DFT results

* gamma-GeSe: r²SCAN+rVV10 rms thermal displacement of Ge atoms parallel to c at 298 K 0.180 Å, rms displacement of Ge perpendicular to c at 298 K 0.103 Å, rms thermal displacement of Se atoms parallel to c at 298 K 0.180 Å, rms displacement of Se perpendicular to c at 298 K 0.096 Å
* Al6(BO3)5F3 [P63/m]: DFT (r2SCAN) rms thermal displacement of F atoms parallel to c at 298 K 0.063 Å, rms displacement of F perpendicular to c at 298 K 0.075 Å
* Ga2La3Ni4 [C2/m, No. 12]: DFT (r2SCAN) root mean square displacement (RMSD) of Ga along the crystallographic a axis at 298 K 0.118 Å, r.m.s. amplitude of vibration of gallium parallel to the b axis at 298 K 0.087 Å, rms thermal displacement of Ga atoms parallel to c at 298 K 0.102 Å
* Zn3P2S8 [P-4n2]: DFT (r2SCAN) rms thermal displacement of Zn atoms parallel to c at 298 K 0.120 Å, rms displacement of Zn perpendicular to c at 298 K 0.111 Å, rms thermal displacement of P atoms parallel to c at 298 K 0.093 Å, rms displacement of P perpendicular to c at 298 K 0.094 Å, rms thermal displacement of S atoms parallel to c at 298 K 0.121 Å, rms displacement of S perpendicular to c at 298 K 0.105 Å
* O7STe2 [Pmn21, No. 31]: r²SCAN+rVV10 root mean square displacement (RMSD) of Te along the crystallographic a axis at 298 K 0.082 Å, r.m.s. amplitude of vibration of tellurium parallel to the b axis at 298 K 0.089 Å, rms thermal displacement of Te atoms parallel to c at 298 K 0.091 Å, root mean square displacement (RMSD) of S along the crystallographic a axis at 298 K 0.096 Å, r.m.s. amplitude of vibration of sulfur parallel to the b axis at 298 K 0.096 Å, rms thermal displacement of S atoms parallel to c at 298 K 0.093 Å
* Sr4TiRuO8 [Cmmm]: DFT (r2SCAN) root mean square displacement (RMSD) of Sr along the crystallographic a axis at 298 K 0.087 Å, r.m.s. amplitude of vibration of strontium parallel to the b axis at 298 K 0.068 Å, rms thermal displacement of Sr atoms parallel to c at 298 K 0.087 Å, root mean square displacement (RMSD) of Ti along the crystallographic a axis at 298 K 0.058 Å, r.m.s. amplitude of vibration of titanium parallel to the b axis at 298 K 0.074 Å, rms thermal displacement of Ti atoms parallel to c at 298 K 0.058 Å
* Cm6HfO12 [R-3, No. 148]: DFT (r2SCAN) rms vibrational amplitude of curium parallel to c at 298 K 0.063 Å, root-mean-square thermal displacement of Cm atoms perpendicular to the c axis at 298 K 0.065 Å, rms thermal displacement of Hf atoms parallel to c at 298 K 0.062 Å, rms displacement of Hf perpendicular to c at 298 K 0.059 Å, rms thermal displacement of O atoms parallel to c at 298 K 0.082 Å, rms displacement of O perpendicular to c at 298 K 0.084 Å
* BaO8PdS2 [C2/m, No. 12]: DFT (r2SCAN) root mean square displacement (RMSD) of S along the crystallographic a axis at 298 K 0.143 Å, r.m.s. amplitude of vibration of sulfur parallel to the b axis at 298 K 0.096 Å, rms thermal displacement of S atoms parallel to c at 298 K 0.113 Å, root mean square displacement (RMSD) of O along the crystallographic a axis at 298 K 0.171 Å, r.m.s. amplitude of vibration of oxygen parallel to the b axis at 298 K 0.139 Å, rms thermal displacement of O atoms parallel to c at 298 K 0.139 Å
* C14 Be2Cr: DFT (r2SCAN) rms thermal displacement of Cr atoms parallel to c at 298 K 0.055 Å, rms displacement of Cr perpendicular to c at 298 K 0.056 Å, rms thermal displacement of Be atoms parallel to c at 298 K 0.070 Å, rms displacement of Be perpendicular to c at 298 K 0.069 Å
* FeO6Si2Zn [C2/c, No. 15]: r²SCAN+U root mean square displacement (RMSD) of Zn along the crystallographic a axis at 298 K 0.094 Å, r.m.s. amplitude of vibration of zinc parallel to the b axis at 298 K 0.092 Å, rms thermal displacement of Zn atoms parallel to c at 298 K 0.079 Å, root mean square displacement (RMSD) of Fe along the crystallographic a axis at 298 K 0.087 Å, r.m.s. amplitude of vibration of iron parallel to the b axis at 298 K 0.086 Å, rms thermal displacement of Fe atoms parallel to c at 298 K 0.070 Å
* SrMg2BiSb [P3m1]: r²SCAN+rVV10 rms thermal displacement of Sr atoms parallel to c at 298 K 0.106 Å, rms displacement of Sr perpendicular to c at 298 K 0.110 Å, rms thermal displacement of Mg atoms parallel to c at 298 K 0.112 Å, rms displacement of Mg perpendicular to c at 298 K 0.113 Å, rms thermal displacement of Bi atoms parallel to c at 298 K 0.099 Å, rms displacement of Bi perpendicular to c at 298 K 0.102 Å
* Ge2O6Ti [C2/c, No. 15]: DFT (r2SCAN) root mean square displacement (RMSD) of O along the crystallographic a axis at 298 K 0.099 Å, r.m.s. amplitude of vibration of oxygen parallel to the b axis at 298 K 0.122 Å, rms thermal displacement of O atoms parallel to c at 298 K 0.101 Å
* Br3Sc [R-3, No. 148]: r²SCAN+rVV10 rms thermal displacement of Sc atoms parallel to c at 298 K 0.144 Å, rms displacement of Sc perpendicular to c at 298 K 0.125 Å, rms thermal displacement of Br atoms parallel to c at 298 K 0.148 Å, rms displacement of Br perpendicular to c at 298 K 0.146 Å
* LaLiO2 [P21/c, No. 14]: DFT (r2SCAN) root mean square displacement (RMSD) of Li along the crystallographic a axis at 298 K 0.101 Å, r.m.s. amplitude of vibration of lithium parallel to the b axis at 298 K 0.094 Å, rms thermal displacement of Li atoms parallel to c at 298 K 0.152 Å, root mean square displacement (RMSD) of La along the crystallographic a axis at 298 K 0.070 Å, r.m.s. amplitude of vibration of lanthanum parallel to the b axis at 298 K 0.068 Å, rms thermal displacement of La atoms parallel to c at 298 K 0.072 Å
* BaMgSb2Sn [Cmc21, No. 36]: r²SCAN+rVV10 root mean square displacement (RMSD) of Ba along the crystallographic a axis at 298 K 0.110 Å, r.m.s. amplitude of vibration of barium parallel to the b axis at 298 K 0.113 Å, rms thermal displacement of Ba atoms parallel to c at 298 K 0.140 Å, root mean square displacement (RMSD) of Mg along the crystallographic a axis at 298 K 0.118 Å, r.m.s. amplitude of vibration of magnesium parallel to the b axis at 298 K 0.117 Å, rms thermal displacement of Mg atoms parallel to c at 298 K 0.134 Å
* O4SnZr [C2/c, No. 15]: DFT (r2SCAN) root mean square displacement (RMSD) of O along the crystallographic a axis at 298 K 0.074 Å, r.m.s. amplitude of vibration of oxygen parallel to the b axis at 298 K 0.072 Å, rms thermal displacement of O atoms parallel to c at 298 K 0.076 Å